compound, symmetry, case, theory, remark, result
MgHfBi, P4/nmm, -, HSE06, -, calculated band gap 0.00 eV
CsRb2Ag3Sb2, R-3m, -, r2SCAN, -, bulk modulus 19 GPa
FeCoNi₄, Pmm2, "(110)-oriented surface, t_film = 6.0 Å", HISS, doubtful, spin polarisation near the Fermi level 2.82 %
MnCoNi6, C2/m, "neutral Co-on-Mn antisite, 32-atom cell, from the pure elements", PBEsol, -, formation energy 0.13 eV
Li3CuCl4, R3m, "neutral Li vacancy (site 3 of 3), 32-atom cell", r²SCAN+rVV10, -, net spin moment of the cell 1 μB; largest spin moment on one atom 0.209 μB
GeSi₇, Pmma, "Si_Ge⁰, 32-atom simulation cell", r2SCAN, -, mean outward shift of the defect site's first shell of neighbours -0.035 Å; largest shift of a host atom 0.036 Å
Mg₂FeTaO₆, R3, "Cl_O (site 1 of 2), doped with 4.17% chlorine", PBEsol, not the ground state, calculated widest gap near the Fermi level 0.897 eV; calculated gap between filled and empty levels 0.000 eV
MgZnPt3Si, R3m, -, vdW-DF3-opt2, -, density of states within about 0.4 eV of the Fermi level 0.253 states/eV per atom
BaSrIn₂Al₂Te₈, P422, -, PBEsol, -, hole mass (harmonic mean over directions) 0.620 m_e; energy of mixing from BaInAlTe4 and SrInAlTe4 in the P4/nbm structure 0.475 meV/atom
AgZnPS₃O, P1, -, r2SCAN, -, formation energy -0.78 eV per atom
ScInAl₄N₆, Cm, -, PET-OMAD-S (machine-learned potential), -, volume 11.9 Å³ per atom
SrCO₃, Ama2, -, HSE06, -, calculated band gap 6.29 eV
Nb₂Rh₉Zn, P4/mmm, "Ti_Nb, doped with 12.5% titanium", PBEsol, -, density of states within about 0.4 eV of the Fermi level 0.869 states/eV per atom
RhClI₂, C2/m, "2D form, thickness 1 layer", HSE06+D3, doubtful, mean electron effective mass 1.73 electron masses
AuCu₂Sn₃, P-3m1, "(10-10)-oriented surface, t_film = 3.6 Å", HSE12s, -, calculated band gap 0.00 eV
MgAu₅Al, P4/mmm, "Ag_Au (12-fold site), 1 of 20 replaced", PBEsol, -, density of states within about 0.4 eV of the Fermi level 0.287 states/eV per atom